| compound | case | functional | remark | result |
|---|---|---|---|---|
| the gas-phase protolysis ZrCl4 + HI → ZrCl3I + HCl | - | ωB97M-V//ωB97X-D3(BJ) | this method missed its lab check on transition metals' reaction enthalpies | Δ_rH(298 K) 16.7 kJ/mol; ΔG_r at 1 bar and 100 °C 14.3 kJ/mol; ΔG_r at 1 bar and 200 °C 13.9 kJ/mol; ΔG_r at 1 bar and 300 °C 13.5 kJ/mol; ΔG_r at 1 bar and 400 °C 13.3 kJ/mol |
| vacancy-compensated Mg-doped ZrO2 in the antipolar Pbca structure, 3.12% Mg on cation sites, 1.56% V_O on O sites | lattice-matched to the polar phase's (001) plane under +3% biaxial strain, own minimum-energy orientation, cation disorder from a single Zr31MgO63 SQS | LDA | not checked against measurements | shortest axis of the pseudocubic unit cell 4.860 Å; intermediate pseudocubic lattice parameter 5.165 Å; longest edge of the pseudocubic cell 5.359 Å |
| amorphous In-Ga-Zn oxide (In:Ga:Zn = 3:1:1) | O atom (bonded to 3 In and 1 Ga; to 2 In and 1 Ga without the defect; 3.95 Å from the defect) at an O vacancy holding one H (charge -1; as H on metal; the missing O was bonded to 2 In and 2 Zn; nearest metals Zn at 2.0 Å, In at 2.3 Å, In at 2.4 Å, Ga at 2.5 Å and Zn at 2.6 Å) | LAK on r²SCAN geometries | such values missed their lab check; a learned potential made the glass; it may ionize in a larger cell; metals trap two of the electrons, and in HSE06 such forms are almost never as stable as charge +1; the sign means little, as η is near 1 | ¹⁷O quadrupolar coupling constant C_Q 3.33 MHz |
| Si (silicon) | F(i)–O(i) center, charge -1, Cs symmetry, local vibrational mode: the highest of 2, an asymmetric Si-O-Si stretch | r²SCAN | - | harmonic wavenumber shift Δν on substituting ¹⁸O for ¹⁶O at the defect's oxygen site -43.2 cm^-1 |
| dried amorphous SiO2, with strained, exposed Si and 1.4 free OH per nm² | surface O atom (bonded to Si, and to In of the adsorbate; 0.8 Å below the adsorbate-free surface's top heavy atom) beside reacted InMe3 (split into C2H6In (on O) and CH3 (on Si)), coverage 0.69 per nm² | HSE06 ΔSCF on r²SCAN+rVV10 geometries | its lab check passed, but had no case like this; one small patch, and a learned potential made the glass; the surface is metastable, as it has a lower form; other products may be lower | O 1s core ionization energy (relative to the vacuum level of the surface with no adsorbate, calibrated using one experimental peak) 536.00 eV; ΔE_B(O 1s) relative to the substrate line -2.15 eV |
| a-Ta2O5 slab with 4.7 surface OH per nm² | full inhibitor layer of acetylacetone (enol) (bound by Hacac + OH* → C5H7O2* + H2O), 1.27 nm² supercell, coverage of 3.1 molecules/nm² | ωB97M-V//r²SCAN+rVV10 | r2SCAN+rVV10 missed its lab check on layers' densities and losses; one patch of a glass that a learned potential made; the slab has a lower form | mean reaction energy, ΔE_rxn, per molecule -0.52 eV; reaction energy for refilling the vacancy left by the most weakly bound molecule -0.13 eV |
| first transition state in the aqueous cleavage of the Si-O bond of Si(OH)3-OH by HF2⁻ with NH4⁺ | 3 further explicit waters, etchant at 1 mol/L, its parts already together, associative path; at this point: Si-F forms and H transfer | B3LYP-D4/C-PCM | - | internuclear distance of the scissile Si–O bond to the leaving group 1.657 Å; unsigned wavenumber of the imaginary mode 194 cm^-1; incipient Si–F bond length 2.232 Å; forming bond–leaving group bond angle 81 ° |
| InGaZnO4 in the amorphous state | Ga atom (bonded to 4 O; 2.81 Å from the defect) at interstitial H (charge +1; as a hydroxyl; nearest metals In at 2.4 Å, In at 2.7 Å, Zn at 2.8 Å, Ga at 2.8 Å and In at 2.9 Å) | r²SCAN | such values missed their lab check; a learned potential made the glass | ⁷¹Ga NMR quadrupolar coupling parameter C_Q 10.0 MHz; EFG asymmetry parameter η 0.82 |
| interstitial hydrogen in amorphous indium gallium zinc oxide (In:Ga:Zn = 5:1:3) | model 4 (168 atoms/cell) | HISS | a learned potential made the glass; not checked against measurements | E_c − E(+1/-1) between the ground-state sites of the two charge states (q = -1: hydride only) -0.83 eV; energy separation E_C − E_T for the +1/-1 transition between the lowest-energy sites of the two charge states -0.60 eV |
| amorphous In-Zn-O with In:Zn = 1:3 | O atom (bonded to 2 In and 2 Zn at 2.07 to 2.15 Å), pristine, quenched model 2 | HSE06 on r²SCAN geometries | such values missed their lab check; a learned potential made the glass | ¹⁷O quadrupolar coupling constant C_Q 3.76 MHz |
| gas-phase dissociative ionization e⁻ + AsCl2(OtBu) → AsCl(OtBu)⁺ + Cl + 2 e⁻ | - | B2GP-PLYP-D3(BJ)//ωB97X-D3(BJ) | not checked against measurements | minimum energy thermochemically required for the reaction at 0 K 10.63 eV |
| the reaction Co(CO)(NO)* → Co(NO)* + CO* on Si-terminated CoSi2(111) | - | harmonic transition-state theory on r²SCAN+rVV10//rev-vdW-DF2 | the same calculation in rev-vdW-DF2 missed its lab check on barriers; no saddle, as the path falls straight to the products | log10(k_f/s⁻¹) at 200 °C 6.1; log10(k_f/s⁻¹) at 300 °C 7.5; log10(k_f/s⁻¹) at 400 °C 8.5; log10 of the reverse rate coefficient in s⁻¹ per surface site at 300 °C, for unit coverages of the reacting species -0.2 |
| C interstitial at the asymmetric Σ75 (3 -4 0)/(2 -11 10) grain boundary in fcc Ir (misorientation 52.2°) | site no. 1 of 160 in order of increasing energy from a machine-learning potential, 0.9 solutes per nm² | r²SCAN | - | minimum C–Ir separation 1.95 Å; Bader charge of the C solute -0.62 e; carbon solute atomic volume from Voronoi tessellation 10.5 Å3 |
| a-InGaZnO (In:Ga:Zn = 2:1:2) | In atom (neighbours O at 2.09, 2.17, 2.18, 2.19, 2.23 and 2.25 Å; nearest metal Zn at 3.02 Å; 5.12 Å from the defect) at an O vacancy (charge +1; the missing O was bonded to 2 Ga and 1 Zn; nearest metals Ga at 1.6 Å, Zn at 2.2 Å, Ga at 2.7 Å, Zn at 2.9 Å and Ga at 3.4 Å) | LAK on r²SCAN geometries | not checked against measurements; a learned potential made the glass; the isotropic part lacks core polarization; this form is never the stable one in HSE06 | Fermi contact term for ¹¹⁵In 29.2 MHz; smallest-magnitude principal value of the ¹¹⁵In hyperfine tensor 27.9 MHz; principal ¹¹⁵In hyperfine coupling constant of intermediate magnitude 28.1 MHz; ¹¹⁵In hyperfine coupling tensor principal component (largest in magnitude) 31.7 MHz |
| SiH2F2* on NiSi(010) (Ni/Si termination, cell with b < a < c) | - | detailed balance with unit sticking on r²SCAN+rVV10//rev-vdW-DF2 | the same calculation in rev-vdW-DF2 missed its lab check on binding energies | log10(k_des/s⁻¹) at 200 °C 5.8; log10(k_des/s⁻¹) at 300 °C 7.7; log10(k_des/s⁻¹) at 400 °C 9.0 |
| VO2⁺ + Cl + 2e⁻ channel in electron ionization of gaseous VO2Cl | - | ωB97M-V//ωB97X-D3(BJ) | not checked against measurements | minimum energy thermochemically required for the reaction at 0 K 12.88 eV |
| surface reaction Ir(CH3NC(CH3)NCH2)(ads) → Ir(ads) + CH3NC(CH3)NCH2(ads) on IrAl(110), Al/Ir-terminated | - | harmonic transition-state theory on r²SCAN+rVV10//rev-vdW-DF2 | the same calculation in rev-vdW-DF2 missed its lab check on barriers; the barrier may be too low, as DFT didn't follow the whole path | log10(k_f/s⁻¹) at 200 °C 2.8; log10(k_f/s⁻¹) at 300 °C 4.6; log10(k_f/s⁻¹) at 400 °C 5.8; log10 of the reverse rate coefficient in s⁻¹ per surface site at 300 °C, for unit coverages of the reacting species 5.4 |
| Ce-doped monoclinic Hf0.5Zr0.5O2 (P21/c) with 12.5% of cation sites substituted | lattice-matched to the polar phase's (001) plane under -2% biaxial strain, own minimum-energy orientation, cation disorder from a single Hf14Zr14Ce4O64 SQS | HSE06 on r²SCAN+rVV10 geometries | not checked against measurements; the monoclinic phase is strongly distorted | calculated band gap (counting any defect levels) 4.2 eV |
| a-HfO2 slab with 6.7 surface OH per nm² | dimethylbis(methylcyclopentadienyl)hafnium adsorbed on a full inhibitor layer of bis(dimethylamino)dimethylsilane (bound by SiMe2(NMe2)2 + H* → SiC4H12N* + C2H7N; 1.7 per nm²), less one molecule per cell,, slab cell with a surface area of 1.19 nm² | transition-state theory on r²SCAN+rVV10 | not checked against measurements; one patch of a glass that a learned potential made; with estimated vibrations | E_a(molecular desorption, 250 °C) in the Arrhenius rate law 1.20 eV; base-10 logarithm of the Arrhenius A factor for non-dissociative desorption in s⁻¹ at 250 °C 18.4; lg(k_des/s⁻¹), molecular desorption, T = 150 °C 4.1; lg(k_des/s⁻¹), molecular desorption, T = 250 °C 6.8; lg(k_des/s⁻¹), molecular desorption, T = 350 °C 8.7 |
| 4-layer stack of InSe in AbbA BccB CaaC AbbA stacking | stacking listed bottom to top, anions in uppercase, symmetric dual-gate doping, electronic temperature 300 K, fixed atomic positions | rev-vdW-DF2 | not checked against measurements | fraction of carriers in layer 1 from the bottom at a hole density of 3×10¹³ cm⁻² 0.19; fraction of carriers in layer 2 from the bottom at a hole density of 3×10¹³ cm⁻² 0.30; fraction of carriers in layer 3 from the bottom at a hole density of 3×10¹³ cm⁻² 0.31; fraction of carriers in layer 4 from the bottom at a hole density of 3×10¹³ cm⁻² 0.20; fraction of carriers in layer 1 from the bottom at a hole density of 1×10¹³ cm⁻² 0.17; fraction of carriers in layer 2 from the bottom at a hole density of 1×10¹³ cm⁻² 0.33 |
| organosilicate glass (SiCOH) with CH2 as a quarter of its bridges (modelled as Si32C16O48H32) | reaction Si-O + HBr → Si-Br + H-O of one molecule with one Si-O bond, at one 1.62 Å bond picked as typical, with the attacked Si bonded to 4 O, and the leaving O to 2 Si at an angle of 144° to the bond, in the product | r²SCAN+rVV10 | the glass is a bond-switching model; the attacked bond doesn't fully break | Bader charge on Si at the site of attack 3.16 e; Bader charge q(O) of the leaving atom -1.52 e; atoms-in-molecules (AIM) net charge of the molecule's bromine -0.70 e; partial charge (Bader) on the transferred H 0.68 e |
| gaseous Ni(CH2CHCH2)Cp | 10 Pa in 100 Pa of N2 | unimolecular rate theory on ωB97M(2)//PBE0-D3(BJ) | the same calculation in ωB97M-V missed its lab check on main-group rates; the fastest channel needs a change of spin, so may be far slower | decadic logarithm of the maximum total rate coefficient for single-step unimolecular decomposition in s⁻¹ at 100 °C -34.5; decadic logarithm of the maximum total rate coefficient for single-step unimolecular decomposition in s⁻¹ at 200 °C -23.1; decadic logarithm of the maximum total rate coefficient for single-step unimolecular decomposition in s⁻¹ at 300 °C -15.6; decadic logarithm of the maximum total rate coefficient for single-step unimolecular decomposition in s⁻¹ at 400 °C -10.4; lower bound on the temperature at which the total one-step unimolecular decomposition rate reaches 0.01 s⁻¹ 660 °C |
| the reaction Ru(dmpd)* → Ru(CH3C(CH2)CHC(CH2)CH2)* + H* on Ru(10-15) | dmpd: 2,4-dimethylpentadienyl | r²SCAN+rVV10//rev-vdW-DF2 | the same calculation in rev-vdW-DF2 missed its lab check | reaction barrier measured from the adsorbed reactant 0.56 eV |
| CHC(C)O adsorbate on Mo(321) | - | r²SCAN+rVV10//rev-vdW-DF2 | the same calculation in rev-vdW-DF2 missed its lab check | E_form (ref. CH4(g), H2O(g), H2(g)) 2.29 eV |